(1 1 0) tetragonal ZrAgAl surface in I4mm, No. 107, d_slab = 10.7 Å / optPBE-vdW (remark: doubtful: it includes the strain energy of another functional's geometry) / surface energy 1.47 J/m2
Ca2Cu2AsSb in P-6m2, (11-20) surface, 4.3 Å film / MACE-MPA-0 (machine-learned potential) / surface energy 0.84 J/m2
(0 1 0) monoclinic Ti3Se4 surface in C2/m, No. 12, d_slab = 3.5 Å / hybrid DFT (HSE06) (remark: doubtful: it includes the strain energy of another functional's geometry) / surface energy 0.43 J/m2
Ni4ZnAl in C2/m, (100) surface, 15.3 Å film / hybrid DFT (HSE06) (remark: doubtful: it includes the strain energy of another functional's geometry) / surface energy 2.03 J/m2
(10-11) rhombohedral V2Mo3 surface in R-3m, No. 166, d_slab = 3.6 Å / DFT (PBEsol) / surface energy 3.27 J/m2
(1 0 0) tetragonal LaGaAl3 surface in I4mm, No. 107, d_slab = 6.4 Å / DFT (PBEsol) / surface energy 1.08 J/m2
(1 0 0) tetragonal SrPt2GaAl surface in I-4m2, No. 119, d_slab = 10.5 Å / DFT (r2SCAN) / surface energy 1.13 J/m2
(0 0 1) triclinic ZnTiO3 surface in P-1, No. 2, d_slab = 10.0 Å / TM (remark: doubtful: it includes the strain energy of another functional's geometry) / surface energy 0.64 J/m2
(11-20) rhombohedral SrMgPd2 surface in R-3m, No. 166, d_slab = 9.0 Å / HSE03 (remark: doubtful: it includes the strain energy of another functional's geometry) / surface energy 0.84 J/m2
(1 0 0) tetragonal Th2Pd2In surface in P4/mbm, No. 127, d_slab = 11.7 Å / DFT (r2SCAN) / surface energy 1.56 J/m2
(0 1 0) monoclinic Ti3VC2N2 surface in C2/m, No. 12, d_slab = 4.5 Å / DFT (PBEsol) / surface energy 3.28 J/m2
La5NiTe2 in Pbam, (100) surface, 8.1 Å film / HISS (remark: doubtful: it includes the strain energy of another functional's geometry) / surface energy 0.62 J/m2
(1 0 1) tetragonal CoPd2Al3 surface in P4/mmm, No. 123, d_slab = 11.1 Å / PET-OMat-S (machine-learned potential) / surface energy 1.68 J/m2
CuSnBiSe3 in P21/m, (001) surface, 8.8 Å film / hybrid DFT (HSE06) / surface energy 0.14 J/m2
(11-20) hexagonal SrAs surface in P-6m2, No. 187, d_slab = 7.2 Å / DFT (r2SCAN) / surface energy 0.90 J/m2
(1 0 0) orthorhombic Ba3Au4 surface in Immm, No. 71, d_slab = 10.9 Å / DFT (LDA) (remark: doubtful: it includes the strain energy of another functional's geometry) / surface energy 1.03 J/m2